| Crystal | Symmetry | System | Theory | Calculated bandgap energy [eV] |
|---|---|---|---|---|
| Mg₅Sb | No. 65 | - | HSE06 hybrid DFT | 0.00 |
| (0001)-oriented AcAt₃ surface | No. 176 | t_film = 4.9 Å | sX-LDA | 3.81 |
| W2Ga2Al7 | C2/m | - | HSE06 hybrid DFT | 0.00 |
| (11-20)-oriented PdPt surface | No. 187 | t_film = 12.2 Å | HSE06 hybrid DFT | 0.00 |
| AgCuNiSn | No. 166 | - | HISS | 0.00 |
| (11-20)-oriented CNNb₂ surface | No. 187 | t_film = 6.0 Å | HSE06 hybrid DFT | 0.00 |
| (100)-oriented Sb₄Sc₅Se surface | No. 71 | t_film = 8.1 Å | HSE06 hybrid DFT | 0.00 |
| (101)-oriented Ag₄Ca₅Zn surface | No. 123 | t_film = 10.7 Å | HSE06 hybrid DFT | 0.00 |